Simulation summary

With PBE0-D3(BJ), we obtain for the gas-phase reaction GaF3(thf) → GaF3 + THF (thf: tetrahydrofuran) a Ga-O distance to the leaving ligand in the reactant of 1.978 Å, a total Wiberg-Mayer bond order to the leaving ligand of 0.39, a relaxed force constant of the bond that breaks of 135 N/m, a Bader charge on the leaving ligand in the reactant of 0.12 e and an electronic dissociation energy to unrelaxed fragments of 169 kJ/mol.
With PBE0-D3(BJ), we obtain for the gas-phase reaction Ga(dmap) → Ga + dmap (dmap: 1-dimethylamino-2-propoxo) a Ga-O distance to the leaving ligand in the reactant of 1.857 Å, a Ga-N distance to the leaving ligand in the reactant of 2.415 Å, a total Wiberg-Mayer bond order to the leaving ligand of 1.14, a Bader charge on the leaving ligand in the reactant of -0.65 e and an electronic dissociation energy to unrelaxed fragments of 453 kJ/mol.
Calculations on the gas-phase reaction GaCl2(OPh) → GaCl2 + OPh with PBE0-D3(BJ) yield a Ga-O distance to the leaving ligand in the reactant of 1.763 Å, a total Wiberg-Mayer bond order to the leaving ligand of 0.81, a relaxed force constant of the bond that breaks of 376 N/m, a Bader charge on the leaving ligand in the reactant of -0.62 e and an electronic dissociation energy to unrelaxed fragments of 313 kJ/mol.
Calculations on the gas-phase reaction GaCl2(OH) → GaCl2 + OH with PBE0-D3(BJ) yield a Ga-O distance to the leaving ligand in the reactant of 1.756 Å, a total Wiberg-Mayer bond order to the leaving ligand of 0.89, a relaxed force constant of the bond that breaks of 410 N/m, a Bader charge on the leaving ligand in the reactant of -0.60 e and an electronic dissociation energy to unrelaxed fragments of 412 kJ/mol.
Calculations on the gas-phase reaction GaMe3(OH2) → GaMe3 + H2O with PBE0-D3(BJ) yield a Ga-O distance to the leaving ligand in the reactant of 2.276 Å, a total Wiberg-Mayer bond order to the leaving ligand of 0.25, a relaxed force constant of the bond that breaks of 35 N/m, a Bader charge on the leaving ligand in the reactant of 0.04 e and an electronic dissociation energy to unrelaxed fragments of 48 kJ/mol.